crystal  space group  method  result
GaHf2O8Ta  Imm2, No. 44  r2SCAN meta-GGA  stabilisation energy of the self-trapped hole relative to the delocalised hole 0.49 eV; single-particle level of the hole polaron measured from the VBM 1.80 eV
BaCu2As2  I4/mmm  r2SCAN meta-GGA  mass density 6.61 g cm⁻³; cohesion energy 3.73 eV atom⁻¹; density of states at the Fermi level 0.481 per eV per atom